First-principles data

| crystal | space group | system | theory | result |
|---|---|---|---|---|
| orthorhombic K₂LiInAs₂(010) surface | Cmce | thickness t = 7.8 Å | PET-MAD-S 1.6 (machine-learned potential) | γ_surf 0.17 J/m2 |
| B2PSb | R3m | (11-20) surface, 10.4 Å film | r2SCAN | average nearest-neighbour interatomic distance 2.013 Å; extent of the slab's atomic coordinates along the surface normal 9.547 Å; minimum interatomic distance 1.900 Å |